CaPd2As2 in No. 139, -4.5% isotropic strain within the (001) plane; r²SCAN (remark: without LO-TO splitting); maximum zone-center phonon frequency (no LO-TO splitting): 241 cm-1
GeBiSbS4 in No. 119; SevenNet-0 (machine-learned potential) (remark: without LO-TO splitting); maximum zone-center phonon frequency (no LO-TO splitting): 235 cm-1
Ga2CS in No. 160; AM05 (remark: without LO-TO splitting); maximum zone-center phonon frequency (no LO-TO splitting): 626 cm-1
YSc2InN4 in No. 139; r²SCAN (remark: without LO-TO splitting); maximum zone-center phonon frequency (no LO-TO splitting): 541 cm-1